First-principles data

Crystal  Symmetry  System  Functional  Largest lasting moment of a d shell in the paramagnet [μB]  Largest instantaneous moment of a d shell [μB]
MoN (molybdenum mononitride)  #194  -  PBEsol+DMFT  0.095  1.669
LaMoO₄  #15  Cl at the O position (ClO) (4-fold site), sublattice concentration 1/16  PBEsol+DMFT  1.702  2.131
MnCoPtZn  F-43m  Ga substituting for Co, 1 in 8  PBEsol+DMFT  3.690  3.821
La₄FeCo₃Sn₄N₄  #121  -  PBEsol+DMFT  2.128  2.435